DFT results

With PBE, we obtain for ordered Ge0.7Si0.3 (No. 160) (remark: doubtful) an effective mass of electrons of 0.13 m_e. Calculations on RbO3Br (R3m) (on the lattice of CsO3Br) with PBE yield an effective mass of electrons of 1.04 m_e. With PBE, we obtain for YGaN2 (No. 156) (using the InGaN2 cell parameters) an effective mass of electrons of 0.18 m_e. Calculations on YScGa2O6 (R3) (on the lattice of YScAl2O6) with LDA yield an effective mass of electrons of 0.42 m_e. Calculations on Bi2InGaO6 (No. 187) with PBEsol yield an effective mass of electrons of 0.38 m_e. With PBE, we obtain for ordered Sn0.5Ge0.5N (No. 46) ((001)-plane biaxial strain: -1%) (remark: doubtful: the differences between the cells may be largely numerical noise or rounding) an effective mass of electrons of 0.27 m_e. Calculations on In2GaAl4P7 (No. 44) ((001)-plane biaxial strain: +1%) with PBE yield an effective mass of electrons of 0.42 m_e. With rSCAN, we obtain for KH2PO3S (No. 8) ((100)-plane biaxial strain: +1%) an effective mass of electrons of 0.46 m_e. Calculations on ordered CsCl0.5Br0.5 (No. 99) ((001)-plane biaxial strain: -1%) with PBE yield an effective mass of electrons of 0.34 m_e. Calculations on ordered Na1.5Li1.5Sb (No. 156) with RPBE yield an effective mass of electrons of 0.12 m_e. Calculations on CdZnGe2O6 (No. 146) with r²SCAN yield an effective mass of electrons of 0.24 m_e. With r²SCAN, we obtain for HfZrGe2O8 (C2/m) (+1.5% uniaxial strain along [010]) an effective mass of electrons of 0.35 m_e. Calculations on an atomically thin sheet of ordered Hf0.5Zr0.5S2 (uniaxially strained in-plane by +1%, normal to a shortest lattice vector) with optB88-vdW (remark: doubtful) yield an effective mass of electrons of 0.42 m_e. With SCAN, we obtain for ordered Si0.5Ge0.5O2 (No. 1) an effective mass of electrons of 0.58 m_e. With PBE, we obtain for Ag2InAlO4 (No. 2) (P-1 configuration) an effective mass of electrons of 0.35 m_e. Calculations on AlBN2 (No. 115) ((110)-plane biaxial strain: -1%) with RPBE+D3 yield an effective mass of electrons of 0.42 m_e.